Calculated properties

[r²SCAN+rVV10] HNMe2 adsorbed on bare tetragonal SrTiO3(001), SrO-ended, coverage 0.83 per nm², intact (remark: the real surface's reconstruction is left out): shortest adsorbate–surface N–Sr distance = 2.72 Å, shortest N-H···O hydrogen bond length, from adsorbate H to acceptor O = 1.78 Å, largest adsorption-induced change in N-H bond length = 0.032 Å
[ωB97M-V with measured sublimation enthalpies and rev-vdW-DF2's formation energy of the solid] reaction Cu(hfac)(cod)(g) + 11/6 [AlH(CH3)2]3(g) → CuAl2(s) + AlH2(hfac)(g) + 5/2 Al(CH3)3(g) + cod(g) + 7/2 CH4(g), cod: 1,5-cyclooctadiene, hfac: hexafluoroacetylacetonate (remark: this method missed its lab check): enthalpy of reaction at 298 K = -1.30 eV
[ωB97M-V//r²SCAN+rVV10] hydroxylated rutile-SnO2(110) carrying 4.7 terminal OH nm⁻² and 4.7 bridging OH nm⁻², reaction O-SnCl3* + H2O → O-SnCl2(OH)* + HCl (co-reactant's ligand exchange; following O-H* + SnCl4 → O-SnCl3* + HCl; the grafted Sn is bonded to one O and one OH of the surface), A = 1.29 nm² per surface cell (remark: r2SCAN+rVV10 missed its lab check on barriers; sensitive to the slab's thickness): Ea from the adsorbed state = 1.14 eV, apparent activation energy (TS relative to the separated reactants) = 0.46 eV, ΔE‡_rev (adsorbed products) = 0.25 eV, effective energy barrier including the desorption step (largest climb from any state to any later state) = 1.22 eV
[DD-r²SCAN] wurtzite GaN in P63mc, As on N's site next to As on N's site, net spin 1 μB at charge +1 and 0 μB at charge 0: configuration coordinate displacement ΔQ for the +1/0 transition = 2.74 amu^½ Å, ΔR_max between charge states +1 and 0 = 0.15 Å
[BEEF-vdW on rev-vdW-DF2 geometries] bare Cu(111), ordered monolayer of the phosphonic acid C12H27O3P (R-PO(OH)2 → RPO3* + H2, R = dodecyl), 5.21 molecules per nm², 2 per cell (remark: this kind of calculation missed its lab check; such changes were mostly too negative; the molecules pull a cation off the surface, and may etch it): ΔWF upon coating = -0.34 eV
[r2SCAN] amorphous gallium-zinc oxide (2:1 Ga:Zn), Ga atom (bonded to 4 O at 1.82 to 1.93 Å), defect-free, melt-quenched sample 6 (remark: such values missed their lab check; a learned potential made the glass): nuclear quadrupole coupling constant C_Q of ⁷¹Ga = -20.6 MHz, asymmetry parameter of the nuclear quadrupole interaction = 0.70
[RPBE on r²SCAN geometries] ZrSi2 in Cmcm, orthorhombic, silicon-site indium, lowest of the nonequivalent sites, elemental-reference or zero-vacancy-energy bounds for the rich limits, equilibrium with other compounds disregarded (remark: not checked against measurements): heat of solution of bulk indium at the Zr-rich limit = 0.00 eV, heat of solution of bulk indium at the Si-rich limit = 0.83 eV
[HSE06 on r²SCAN+rVV10 geometries] (Mg, Si) co-doped layered hexagonal AlN with 16.7% Mg and 16.7% Si on the cation sites, layers held flat, εxx = εyy = -2% referred to the wurtzite phase's (0001) plane, one SQS realization, Al32Mg8Si8N48 (remark: not checked against measurements): energy difference from the wurtzite film, E − E_film(wurtzite) = 574.4 meV per formula unit
[rev-vdW-DF2] pristine Ir(111) slab, band of the antisymmetric Mo-F stretch of F bonded to Mo (the lower in wavenumber of 2 such; one mode per cell) at the reacting site after the step MoF6 → MoF5* + F*, in-plane cell area of 1.0 nm² (remark: such values missed their lab check in r2SCAN+rVV10; the product may have lower forms): ω_harm = 624 cm^-1
[RPBE at r²SCAN's lattice] 4H-SiC, vacancy-magnesium pair (V_{C}–Mg_{Si}), 4H polytype, charge -1, Cs symmetry, local vibrational mode: the 2nd highest of 3, mostly of atoms other than the defect's Mg, in a phonon gap (remark: its lab check passed, but had no case like this): harmonic vibrational wavenumber = 688 cm^-1
[RPBE ΔSCF on r²SCAN+rVV10 geometries] pristine tungsten (110) substrate, Si atom (bonded to H and 3 N) of intact adsorbed SiH(NMe2)3, adsorbate coverage of 0.88 per nm² (remark: not checked against measurements; at best metastable, as a reacted form is lower): core-level Si 2p3/2 binding-energy shift (relative to Si bonded to H and 3 N in gaseous SiH(NMe2)3, after adding the adsorbate-free surface's work function) = 0.14 eV
[HSE06 on r²SCAN geometries] amorphous In-Ga oxide (In:Ga = 1:1), O atom (bonded to 3 Ga; 2.63 Å from the defect) at an O vacancy with one H 2.4 Å away (charge -1; as H on metal; the missing O was bonded to 1 In and 2 Ga; the metals nearest to the vacant site are Ga at 1.3 Å, In at 1.9 Å, Ga at 2.2 Å, Ga at 3.6 Å and In at 3.6 Å) (remark: such values missed their lab check; a learned potential made the glass; metals trap two of the electrons, and in HSE06 such forms are almost never as stable as charge +1; the sign means little, as η is near 1): ¹⁷O quadrupole coupling constant (C_Q) = 5.41 MHz